First-principles data

With optB88-vdW//rev-vdW-DF2, we obtain for the elementary step AlH(CH₃)₂* ⟶ AlH(CH₃)* + CH₃* on Al₃Ti(110) (Al termination) precovered with 3.6 CH₃CH(CH₃)O/nm² (cell cross-section 1.4 nm^2) (remark: the same calculation in rev-vdW-DF2 missed its lab check on clean surfaces' barriers; the layer rearranges into a higher form than its reference, and a lower one may exist; only an estimate, as no saddle converged) a reverse reaction barrier with respect to separately adsorbed products of 0.79 eV and a saddle-point energy with respect to the gaseous reactant of -0.92 eV. Calculations on the cyclo[CH(O)CH₂CH₂CHCHCH₂CH₂CH] surface species on rhodium (100) with rev-vdW-DF2 yield a net Bader charge of the adsorbate of -0.66 e, a ΔΦ (after minus before adsorption) at one adsorbate per 1.16 nm² of -1.12 eV and a highest harmonic wavenumber of the adsorbate of 2984 1/cm. With RPBE-D3//r²SCAN+rVV10, we obtain for SiHMe3 adsorbed on fluorinated anatase TiO2(101), with 5.2 terminal F and 5.2 bridging F per nm² (coverage 0.86 per nm², reacted: split into SiC2H6 (on F) and CH4 (unbound), 1 Si-H and 1 Si-C bonds opened and 1 C-H bond formed) (remark: not checked against measurements; electrons probably enter the slab's conduction band, so it's sensitive to the cell and method; other products may be lower) a reactive adsorption energy relative to the gas-phase molecule (negative = exothermic) of -1.72 eV. With r²SCAN on HSE06 geometries, we obtain for the Ga_Mg-Ti_Mg complex in rock-salt MgO (charge 0, spin 1/2, about C2v symmetry, nucleus: Ti with 6 O at 2.05 to 2.34 Å, part of the defect and with the most spin) (remark: not checked against measurements; this charge is never the stable one) a nuclear quadrupole coupling constant C_Q of ⁴⁷Ti of 25.1 MHz.